Computed values

SnGeTe2 (space group Pm)
functional: HSE06 hybrid DFT
calculated electronic band gap: 0.25 eV